DFT results

Compound, System, Method, Remark, Φ (with adsorbate) [eV]
"Ru(0001), with a quarter layer of O in hcp hollows (2×2)", "reacted AsH3 (split into As (on Ru) and 3 × H (on Ru)), coverage 0.99 per nm²", r2SCAN on r2SCAN+rVV10 geometries, other products may be lower, 5.23
bare Mo(110) slab, "intact adsorbed AsH3, adsorbate coverage of 0.89 per nm²", r2SCAN on r2SCAN+rVV10 geometries, "at best metastable, as a reacted form is lower", 4.17